Simulation summary

- amorphous HfO2 with 6.7 OH per nm², reaction [C2H3O2]* + Hf(NEtMe)4 → NEtMe* + [C2H3O2]Hf(NEtMe)3* (Hf(NEtMe)4 = tetrakis(ethylmethylamido)hafnium) at a full inhibitor layer of acetic acid (bound by AcOH + OH* → C2H3O2* + H2O; 6.7 per nm²), less one molecule per cell,, 1.19 nm² cell: ωB97M-V//r²SCAN+rVV10 (remark: not checked against measurements; an unconfirmed saddle; crowded by its periodic images; one patch of a glass that a learned potential made) transition-state energy relative to the adsorbed state 1.83 eV
- Si(100)-(2×1):F with one F on each dimer atom, etch step (*Si)2(*SiF)GeF → the surface without it + GeF2(g) (GeF2 leaving, with its neighbour's F; Ge in place of the reacting Si atom), periodic surface cell, 1.18 nm² in area: rev-vdW-DF2//r²SCAN+rVV10 (remark: r2SCAN+rVV10 missed its lab check on barriers; a higher saddle may lie on the way; for the first to leave a perfect terrace; the saddle covers only part of the step; the saddle may be that of another motion) barrier height 3.64 eV, reverse barrier from an intermediate 0.31 eV, effective activation energy Ea,eff (largest uphill climb from any state to a later one, desorption included) 4.06 eV
- bare Ru(0001), etch step SF6(g) → 3 F (each on 1 Ru) + SF3 (near the surface, with no covalent bond to it), where the SF3 is held as a cation (SF6 breaking its S-F bond), 1.01 nm² cell: r²SCAN+rVV10 (remark: not checked against measurements) intrinsic barrier from the adsorbed state 0.22 eV, energy of the transition state relative to the isolated reactants -0.09 eV, reverse reaction barrier 2.64 eV, overall barrier (largest rise from any state to a later one) 0.22 eV
- F-terminated α-quartz SiO2(0001) (9.7 F/nm²), etch step (*O)SiF3 + HCl(g) → *OH + SiClF3(g) (HCl breaking the last Si-O back bond; once the site has reacted with 1 HF), simulation box with 1.44 nm² in-plane area: r²SCAN+rVV10 (remark: this method missed its lab check on barriers; a higher saddle may lie on the way) ΔE‡ relative to the adsorbed reactants 1.54 eV, E(TS) − E(separated reactants) 1.32 eV, backward activation energy Ea,b (adsorbed products as reference) 1.32 eV, largest forward energy span between any two states of the reaction profile, including desorption 1.54 eV
- bare β-Mo2N(001), etch step HBr(g) → Br (on 2 Mo) + H (on 1 N) (HBr splitting its H-Br bond, starting over Mo and N), 1.44 nm² cell: rev-vdW-DF2//r²SCAN+rVV10 (remark: not checked against measurements; its electronic state is in doubt; r2SCAN+rVV10's magnetism here may be an artefact; the surface is metastable, as it has a lower form) intrinsic barrier from the adsorbed state 0.04 eV, energy of the transition state relative to the isolated reactants -0.40 eV, reverse reaction barrier 1.38 eV, overall barrier (largest rise from any state to a later one) 0.04 eV
- bare W(110), reaction MoCl5 → MoCl4* + Cl* at a full inhibitor layer of acetic acid (bound by AcOH → C2H3O2* + ½ H2; 7.4 per nm²), 1.48 nm² cell: r²SCAN+rVV10 (remark: not checked against measurements; from a constrained structure, not a true saddle; the adsorbed precursor is ionized, so this holds only at about one per cell; the inhibitors move aside, over an unknown barrier) transition-state energy relative to the adsorbed state 3.85 eV
- Ge(111):Cl with one Cl per top Ge, etch step (*Ge)3GeCl + H(g) → (*Ge)2GeHCl + *Ge• (H• breaking the Ge-Ge back bond), periodic surface cell, 1.25 nm² in area: HSE06-D3(BJ)//r²SCAN+rVV10 (remark: this method missed its lab check on barriers; semilocal DFT tends to lower or remove radicals' barriers; the saddle may be that of another motion) intrinsic barrier from the adsorbed state 0.20 eV, energy of the transition state relative to the isolated reactants 0.17 eV, overall barrier (largest rise from any state to a later one) 0.20 eV
- clean molybdenum (110) surface, reaction C5H7O2* + H2O → Hacac + OH* at a full inhibitor layer of acetylacetone (enol) (bound by Hacac → C5H7O2* + ½ H2; 3.3 per nm²), 1.54 nm² of surface per supercell: RPBE//r²SCAN+rVV10 (remark: r2SCAN+rVV10 missed its lab check on layers' densities and losses; a higher saddle may lie on the way; includes a rearrangement of the surface; the reference surface relaxed to a lower form) transition-state energy relative to the adsorbed state 0.72 eV
- Si0.5Ge0.5(100)-(2×1) with the dangling bond of each dimer atom saturated by one Cl, reaction SiH4 → SiH3* + H* (opening one of the surface's Si-Ge bonds), 1.22 nm² of surface per supercell: r²SCAN+rVV10 (remark: this method missed its lab check on barriers; one random arrangement of the alloy) transition-state energy relative to the adsorbed state 1.92 eV, apparent barrier (transition state vs. separated reactants) 1.78 eV
- amorphous Si2N2O surface with 1.7 NH2/nm², 3.4 OH/nm² and 3.4 NH/nm², etch step (*NH)2(*O)Si(OH) + HF(g) → (*NH)(*O)SiF(OH) + *NH2 (HF breaking the Si-N back bond, with a neighbouring group of the surface as the proton's relay), central Si with r(Si–O) = 1.62, 1.66 Å and r(Si–N) = 1.70, 1.73 Å before reaction, scissile bond 1.70 Å, A_cell = 1.18 nm²: r²SCAN+rVV10 (remark: this method missed its lab check on barriers; a higher saddle may lie on the way; its edge-sharing tetrahedra may be unusually reactive; one patch of a glass that a learned potential made; one site of one small amorphous model; the surface is metastable, as it has a lower form) ΔE‡ relative to the adsorbed reactants 1.47 eV, E(TS) − E(separated reactants) 0.59 eV, reverse barrier from an intermediate 0.69 eV, overall energy barrier (largest rise from any state to a later one) 1.47 eV
- hydroxylated monoclinic ZrO2(-111), with 4.5 bridging OH per nm², carrying the product of O-H* + RuCp2 → O-Ru(C5H5)* + CpH, reaction Ru(C5H5)* + H2 → RuH* + CpH, 1.33 nm² of surface per supercell: optB88-vdW//r²SCAN+rVV10 (remark: not checked against measurements; a lower path may exist; the precursor's own reaction is doubtful) transition-state energy relative to the adsorbed state 2.17 eV, apparent barrier (transition state vs. separated reactants) 2.10 eV
- bare Pt(111), reaction BuSH → SBu* + H* (by S-H scission; BuSH = butanethiol), 1.07 nm² cell: r²SCAN+rVV10 (remark: this method missed its lab check on barriers; its electronic state is in doubt) transition-state energy relative to the adsorbed state 0.20 eV, apparent barrier (transition state vs. separated reactants) -1.79 eV
- 2×1 reconstruction of the clean Ge(001) surface, reaction BH3(g) → BH2* + H* (dissociative adsorption; BH2 goes to the Ge atom and H to the Sn atom) at neighbouring atoms of two dimers in one row (bare Ge and bare Sn), slab model with a 2.56 nm² lateral cell: rev-vdW-DF2//r²SCAN+rVV10 (remark: r2SCAN+rVV10 missed its lab check on barriers; a higher saddle may lie on the way) forward reaction barrier from the adsorbed state 0.99 eV, apparent activation energy (TS relative to the separated reactants) -0.20 eV, Ea,rev 0.30 eV
- Cu2O(100) slab with 5.6 bridge-bonded OH per nm² (native Cu oxide model), reaction HfCp2Cl2 → Hf(C5H5)2Cl* + Cl* (HfCp2Cl2 = dichlorobis(cyclopentadienyl)hafnium), 1.43 nm² of surface per supercell: HSE06-D3(BJ)//r²SCAN+rVV10 (remark: r2SCAN+rVV10 missed its lab check on barriers) transition-state energy relative to the adsorbed state 0.39 eV, apparent barrier (transition state vs. separated reactants) -1.06 eV
- non-crystalline Zn2SiO4, reaction Si-O + H2O → Si-OH + H-O of one molecule with one Si-O bond, at the bond with the lowest-energy activated complex found: rev-vdW-DF2 on r²SCAN+rVV10 geometries (remark: barely checked against measurements; a learned potential made the glass; probably about 0.2 eV too low, to judge by coupled cluster on molecules; the search is unsure in glasses with a metal; the molecule may have easier ways to react; includes the molecule's move from another atom, where it may react more easily) activation energy relative to the molecule's lowest-energy state next to the bond 0.73 eV
- bare TiN(100) surface, reaction SiMe(NMe2)3 → C7H20N3Si* + H* (by C-H scission, with the H going to the surface's N; SiMe(NMe2)3 = tris(dimethylamino)(methyl)silane), 1.16 nm² of surface per supercell: RPBE//r²SCAN+rVV10 (remark: r2SCAN+rVV10 missed its lab check on barriers) transition-state energy relative to the adsorbed state 1.05 eV, apparent barrier (transition state vs. separated reactants) 2.34 eV
- a-Al2O3 with chemisorbed Mo(NMe2)3 (OH: 7.2 nm⁻², bound through O, formed from Mo(NMe2)4 + O-H* with HNMe2 released), reaction Mo(NMe2)3* + H2 → MoH(NMe2)2* + HNMe2, 1.11 nm² of surface per supercell: rev-vdW-DF2//r²SCAN+rVV10 (remark: not checked against measurements; a spin crossing wasn't calculated; a structure isn't fully relaxed; its electronic state is in doubt; one patch of a glass that a learned potential made; the path was followed in a higher electronic state; the precursor's own reaction is doubtful; the slab has a lower form) transition-state energy relative to the adsorbed state 0.57 eV
- otherwise H-covered 4H-SiC(000-1), reaction Al(CH3)3(g) → Al(CH3)2* + CH3* (dissociative adsorption) at two neighbouring top atoms (bare C and bare C), 0.98 nm² cell: r²SCAN+rVV10 (remark: this method missed its lab check on barriers; a spin crossing wasn't calculated; no saddle was found; the barrier from the intact adsorbed state is unknown) forward barrier from the beginning of the reaction path 0.00 eV
- bare (010) surface of β-Ga2O3, ligand transfer O* + COCl2 → O-COCl* + Cl*, which hands Cl to a top Ga atom (originally bonded to 3 O), periodic surface cell, 1.37 nm² in area: rev-vdW-DF2//r²SCAN+rVV10 (remark: not checked against measurements; the surface is metastable, as it has a lower form) intrinsic barrier from the adsorbed state 0.23 eV, energy of the transition state relative to the isolated reactants -0.52 eV, reverse reaction barrier 2.07 eV, overall barrier (largest rise from any state to a later one) 0.23 eV
- (100) surface of HfF4 with one extra HfF4 unit, ligand transfer F* + AlCl(CH3)2 → CH3* + AlFCl(CH3), which hands CH3 to the added Hf atom (originally bonded to 6 F), periodic surface cell, 1.52 nm² in area: ωB97M-V//r²SCAN+rVV10 (remark: r2SCAN+rVV10 missed its lab check on barriers; a higher saddle may lie on the way; the barrier may be largely the molecule's release from another site) intrinsic barrier from the adsorbed state 1.16 eV, energy of the transition state relative to the isolated reactants -0.83 eV, transition-state energy relative to the adsorbed products 0.29 eV, effective activation energy Ea,eff (largest uphill climb from any state to a later one, desorption included) 2.33 eV
- clean GaP(110) slab, reaction SiH4(g) → SiH3* + H* (dissociative adsorption; SiH3 goes to the P atom and H to the Ga atom) at two bonded surface atoms (bare Ga and bare P), simulation box cross-sectional area: 1.25 nm2: RPBE//r²SCAN+rVV10 (remark: r2SCAN+rVV10 missed its lab check on barriers) barrier height ΔE‡ referenced to the adsorbed reactant state 1.26 eV, ΔE‡ relative to separated reactants 1.38 eV, Ea,rev 1.58 eV, overall energy barrier (largest rise from any state to a subsequent one) 1.38 eV
- amorphous Si3N4 surface with 4.3 NH2 nm⁻² and 4.3 NH nm⁻², reaction N-H* + AlCl3 → N-AlCl2* + HCl, 1.16 nm² of surface per supercell: optB88-vdW//r²SCAN+rVV10 (remark: r2SCAN+rVV10 missed its lab check on barriers; its edge-sharing tetrahedra may be unusually reactive; one patch of a glass that a learned potential made; the slab has a lower form) transition-state energy relative to the adsorbed state 1.03 eV, apparent barrier (transition state vs. separated reactants) -1.46 eV
- (0001) surface of rhenium carrying 1.0 F per nm² on the terrace, etch step *ReF5 + *F → ReF6(g) (the Re is an adatom, and takes F from the terrace), periodic surface cell, 1.05 nm² in area: r²SCAN+rVV10 (remark: not checked against measurements; a higher saddle may lie on the way) barrier height 1.16 eV, transition-state energy relative to the adsorbed products 0.05 eV
- AlN(10-10) with each surface Al terminated by one F and each surface N by one H, etch step *AlF + HCl(g) → *AlF-Cl + H (on 1 N) (HCl splitting its H-Cl bond), simulation box with 0.93 nm² in-plane area: rev-vdW-DF2//r²SCAN+rVV10 (remark: not checked against measurements; a higher saddle may lie on the way) ΔE‡ relative to the adsorbed reactants 2.14 eV, E(TS) − E(separated reactants) 1.75 eV, Ea,rev 1.09 eV